Simulation summary

With HSE06 + one-dimensional multiphonon theory, we obtain for the Mg_Hf–H_i complex in ordered Hf0.5Zr0.5O2 in #7 (net spin 1 μB at charge +2 and 0 μB at charge +1, in a metastable form at charge +1) (remark: the host also self-traps holes; such values missed their lab check badly, and real capture can be far faster) a direct non-radiative multiphonon capture cross-section for holes at room temperature, defect initially in charge state +1 of 7.3e-18 cm², a direct non-radiative multiphonon capture cross-section for holes at 150 K, defect initially in charge state +1 of 5.8e-19 cm², a direct non-radiative multiphonon capture cross-section for holes at 450 K, defect initially in charge state +1 of 2.5e-17 cm², a hole trapping coefficient at room temperature via direct multiphonon emission, trap charge state +1 prior to capture of 5.4e-11 cm³/s and an Ea(σp) near 300 K, q = +1 before capture of 0.09 eV. Calculations on Si on Ta's site in amorphous Ir45Ta55 (mean over sites) with PBEsol on r²SCAN geometries (remark: not checked against measurements; a learned potential made the glass; only 2 sites gave a value) yield a substitution energy relative to bulk Si and bulk Ta of -0.85 eV.